Simulation summary

HSE06 on r2SCAN geometries gives a Ga atom (bonded to 4 O; 3.34 Å from the defect) at interstitial H (charge +1; as a hydroxyl; nearest metals In at 2.5 Å, In at 2.5 Å, Zn at 2.6 Å, In at 2.7 Å and In at 2.7 Å) in InGaZnO4 in a low-density amorphous state at 4.75 g/cm³ (remark: such values missed their lab check; a learned potential made the glass) a quadrupole coupling C_Q of ⁷¹Ga of -10.7 MHz.